Calculated properties

ZnFeO(AsO4) in P2_12_12_1 by r²SCAN+U shifted to the HSE06 gap -> lowest photon energy with direct absorption coefficient α_dir ≥ 1 μm⁻¹ 3.60 eV, computed absorption onset relative to the band gap 0.02 eV, lowest photon energy with direct absorption coefficient α_dir ≥ 10 μm⁻¹ 3.78 eV, direct optical absorption coefficient α at λ = 589 nm 0.00 per μm, photovoltaic efficiency limit of a 0.5 μm film from direct optical transitions 0.8 %
Na2MnF4 in Pbam by r²SCAN+U shifted to the HSE06 gap -> lowest photon energy with direct absorption coefficient α_dir ≥ 1 μm⁻¹ 5.86 eV, computed absorption onset relative to the band gap 1.04 eV, lowest photon energy with direct absorption coefficient α_dir ≥ 10 μm⁻¹ 8.38 eV, direct optical absorption coefficient α at λ = 589 nm 0.00 per μm, photovoltaic efficiency limit of a 0.5 μm film from direct optical transitions 0.0 %
Sr2ZnMoO6 in C2/m by r²SCAN shifted to the HSE06 gap -> lowest photon energy with direct absorption coefficient α_dir ≥ 1 μm⁻¹ 3.78 eV, computed absorption onset relative to the band gap 0.16 eV, lowest photon energy with direct absorption coefficient α_dir ≥ 10 μm⁻¹ 3.90 eV, direct optical absorption coefficient α at λ = 589 nm 0.00 per μm, photovoltaic efficiency limit of a 0.5 μm film from direct optical transitions 0.3 %
C14H12MnNO3 in P-1 by r²SCAN+rVV10 shifted to the HSE06 gap -> lowest photon energy with direct absorption coefficient α_dir ≥ 1 μm⁻¹ 3.88 eV, computed absorption onset relative to the band gap 0.00 eV, lowest photon energy with direct absorption coefficient α_dir ≥ 10 μm⁻¹ 3.88 eV, direct optical absorption coefficient α at λ = 589 nm 0.00 per μm, photovoltaic efficiency limit of a 0.5 μm film from direct optical transitions 0.1 %
Sr2Sn3O8 in C2/m by r²SCAN shifted to the HSE06 gap -> lowest photon energy with direct absorption coefficient α_dir ≥ 1 μm⁻¹ 4.56 eV, computed absorption onset relative to the band gap 0.45 eV, lowest photon energy with direct absorption coefficient α_dir ≥ 10 μm⁻¹ 5.31 eV, direct optical absorption coefficient α at λ = 589 nm 0.00 per μm, photovoltaic efficiency limit of a 0.5 μm film from direct optical transitions 0.0 %
Y(SeO4)Cl in C2/m by r²SCAN shifted to the HSE06 gap -> lowest photon energy with direct absorption coefficient α_dir ≥ 1 μm⁻¹ 5.06 eV, computed absorption onset relative to the band gap 0.44 eV, lowest photon energy with direct absorption coefficient α_dir ≥ 10 μm⁻¹ 6.12 eV, direct optical absorption coefficient α at λ = 589 nm 0.00 per μm, photovoltaic efficiency limit of a 0.5 μm film from direct optical transitions 0.0 %
SmGdO2Cl2 in P4mm by r²SCAN shifted to the HSE06 gap (remark: 4f levels left out) -> lowest photon energy with direct absorption coefficient α_dir ≥ 1 μm⁻¹ 6.24 eV, computed absorption onset relative to the band gap 0.03 eV, lowest photon energy with direct absorption coefficient α_dir ≥ 10 μm⁻¹ 6.36 eV, direct optical absorption coefficient α at λ = 589 nm 0.00 per μm, photovoltaic efficiency limit of a 0.5 μm film from direct optical transitions 0.0 %
ZnTiSiO5 in Cc by r²SCAN shifted to the HSE06 gap -> lowest photon energy with direct absorption coefficient α_dir ≥ 1 μm⁻¹ 5.02 eV, computed absorption onset relative to the band gap 0.22 eV, lowest photon energy with direct absorption coefficient α_dir ≥ 10 μm⁻¹ 5.15 eV, direct optical absorption coefficient α at λ = 589 nm 0.00 per μm, photovoltaic efficiency limit of a 0.5 μm film from direct optical transitions 0.0 %
C4H8CuO6 in P-1 by r²SCAN+rVV10 shifted to the HSE06 gap -> lowest photon energy with direct absorption coefficient α_dir ≥ 1 μm⁻¹ 4.21 eV, computed absorption onset relative to the band gap 0.04 eV, lowest photon energy with direct absorption coefficient α_dir ≥ 10 μm⁻¹ 4.42 eV, direct optical absorption coefficient α at λ = 589 nm 0.00 per μm, photovoltaic efficiency limit of a 0.5 μm film from direct optical transitions 0.0 %
Bi6O5F8 in P1 by r²SCAN shifted to the HSE06 gap -> lowest photon energy with direct absorption coefficient α_dir ≥ 1 μm⁻¹ 4.51 eV, computed absorption onset relative to the band gap 0.34 eV, lowest photon energy with direct absorption coefficient α_dir ≥ 10 μm⁻¹ 5.26 eV, direct optical absorption coefficient α at λ = 589 nm 0.00 per μm, photovoltaic efficiency limit of a 0.5 μm film from direct optical transitions 0.0 %
CsSrUBr6 in P-31c by r²SCAN+U shifted to the HSE06 gap -> lowest photon energy with direct absorption coefficient α_dir ≥ 1 μm⁻¹ 3.32 eV, computed absorption onset relative to the band gap 0.01 eV, lowest photon energy with direct absorption coefficient α_dir ≥ 10 μm⁻¹ 3.61 eV, direct optical absorption coefficient α at λ = 589 nm 0.00 per μm, photovoltaic efficiency limit of a 0.5 μm film from direct optical transitions 1.6 %
Rb2CoAgH6 in P-3m1 by r²SCAN shifted to the HSE06 gap -> lowest photon energy with direct absorption coefficient α_dir ≥ 1 μm⁻¹ 3.64 eV, computed absorption onset relative to the band gap 0.08 eV, lowest photon energy with direct absorption coefficient α_dir ≥ 10 μm⁻¹ 4.09 eV, direct optical absorption coefficient α at λ = 589 nm 0.00 per μm, photovoltaic efficiency limit of a 0.5 μm film from direct optical transitions 0.8 %
GaI2 in R3c by r²SCAN+rVV10 shifted to the HSE06 gap -> lowest photon energy with direct absorption coefficient α_dir ≥ 1 μm⁻¹ 3.11 eV, computed absorption onset relative to the band gap 0.18 eV, lowest photon energy with direct absorption coefficient α_dir ≥ 10 μm⁻¹ 3.46 eV, direct optical absorption coefficient α at λ = 589 nm 0.00 per μm, photovoltaic efficiency limit of a 0.5 μm film from direct optical transitions 3.2 %
CuPdF4 in P2_1/c by r²SCAN shifted to the HSE06 gap -> lowest photon energy with direct absorption coefficient α_dir ≥ 1 μm⁻¹ 2.82 eV, computed absorption onset relative to the band gap 0.09 eV, lowest photon energy with direct absorption coefficient α_dir ≥ 10 μm⁻¹ 2.91 eV, direct optical absorption coefficient α at λ = 589 nm 0.00 per μm, photovoltaic efficiency limit of a 0.5 μm film from direct optical transitions 6.4 %
SrNb2O6 in P6_3/mcm by r²SCAN shifted to the HSE06 gap -> lowest photon energy with direct absorption coefficient α_dir ≥ 1 μm⁻¹ 5.38 eV, computed absorption onset relative to the band gap 0.15 eV, lowest photon energy with direct absorption coefficient α_dir ≥ 10 μm⁻¹ 5.46 eV, direct optical absorption coefficient α at λ = 589 nm 0.00 per μm, photovoltaic efficiency limit of a 0.5 μm film from direct optical transitions 0.0 %
AgP4N7 in Pmn2_1 by r²SCAN shifted to the HSE06 gap -> lowest photon energy with direct absorption coefficient α_dir ≥ 1 μm⁻¹ 5.02 eV, computed absorption onset relative to the band gap 0.32 eV, lowest photon energy with direct absorption coefficient α_dir ≥ 10 μm⁻¹ 5.38 eV, direct optical absorption coefficient α at λ = 589 nm 0.00 per μm, photovoltaic efficiency limit of a 0.5 μm film from direct optical transitions 0.0 %